First-principles data

formula & symmetry & method & result \\
\hline
C8H16CuIN4S2 & C2/c & r2SCAN+rVV10 & electrons per atom (filled shells, C 2p) 2.7; band centre from the valence band top (filled shells, C 2p) -6.22 eV; electrons per atom (filled shells, S 3p) 4.4; band centre from the valence band top (filled shells, S 3p) -2.62 eV; electrons per atom (filled shells, I 5p) 5.6; band centre from the valence band top (filled shells, I 5p) -1.78 eV \\
C$_{8}$H$_{24}$N$_{6}$NiO$_{4}$ & P$\bar{1}$ & r2SCAN+rVV10 shifted to the HSE06 gap & refractive index at long wavelengths 1.62; electronic permittivity 2.62; refractive index at 589 nm 1.64; birefringence at long wavelengths 0.130; birefringence at 589 nm 0.139; Abbe number 44 \\
PtRh$_{2}$Sr$_{6}$ & P$\bar{3}$1m & r²SCAN & resistivity times mean free path along worst axis 41.0 ×10⁻¹⁶ Ω m² \\
ZrMnSrN$_{3}$ & P2$_{1}$/m & r²SCAN & largest spin moment within a sphere 2.52 μB \\
Y3BiSb2 & P-3m1 & r2SCAN+rVV10 & energy of formation -1.32 eV/atom \\
W$_{2}$Ba$_{2}$N$_{5}$ & C2/m & r²SCAN & energy of formation -0.92 eV/atom \\
La3CoSn & P-1 & r²SCAN & plasma frequency 2.09 eV; rms Fermi velocity 2.44 ×10⁵ m/s; resistivity times mean free path 29.7 ×10⁻¹⁶ Ω m²; lowest plasma frequency 1.76 eV; highest plasma frequency 2.36 eV; resistivity times mean free path along best axis 23.7 ×10⁻¹⁶ Ω m² \\
AcSrB$_{12}$ & Fm$\bar{3}$m & r²SCAN & interband ε2 (0.5 eV) 28; interband ε2 (0.75 eV) 4.9; interband ε2 (1 eV) 1.8; interband ε2 (1.25 eV) 0.85; interband ε2 (1.5 eV) 0.50; interband ε2 (2 eV) 0.45 \\
Mg6Zn5Ga & Cmmm & r²SCAN & field gradient Vzz (Ga) 0.47 ×10²¹ V/m²; field gradient's asymmetry (Ga) 0.11; quadrupole coupling size (Ga) 1.96 MHz; highest NQR line (Ga) 0.981 MHz \\
ZrAgKSe$_{3}$ & Cmcm & r2SCAN+rVV10 & electron density of states mass 3.8 m_e; effective density of conduction states at 300 K 1.9e+20 per cm³; distance to the next conduction band 0.00 eV; hole mass 0.46 m_e; hole density of states mass 0.89 m_e; effective density of valence states at 300 K 2.1e+19 per cm³ \\
AlNbTa$_{2}$ & P4/mmm & r²SCAN & mean Bader charge (Ta) -0.08 e; mean Bader charge (Nb) 0.17 e; mean Bader charge (Al) 0.00 e \\
AlZnCuPt & F$\bar{4}$3m & r²SCAN & nearest neighbours (Cu–Zn) 2.60 Å; nearest neighbours (Pt–Al) 2.60 Å; nearest neighbours (Pt–Zn) 2.60 Å \\